DFT results

## chlorine–vanadium neutral-atom pair in isolation, lowest state identified, spin-unrestricted SCF
scalar-relativistic PBE0 results
remark: unlike r2SCAN's
net number of unpaired electrons at 1.1 Å: 4
net number of unpaired electrons at 1.2 Å: 2
net number of unpaired electrons at 1.3 Å: 2
net number of unpaired electrons at 1.4 Å: 2
net number of unpaired electrons at 1.5 Å: 2

## B4 V3 (Immm), orientation-averaged, single crystal, diffuse surface scattering (p = 0)
PBEsol + a Boltzmann size-effect model results
remark: not checked against measurements; its bulk resistivity comes from a calculation that missed its lab check
electrical resistivity as a 5 nm thin film at 295 K: 17.6 uOhm cm
electrical resistivity as a 10 nm thin film at 295 K: 13.4 uOhm cm
electrical resistivity as a 20 nm thin film at 295 K: 11.2 uOhm cm
electrical resistivity as a 50 nm thin film at 295 K: 9.85 uOhm cm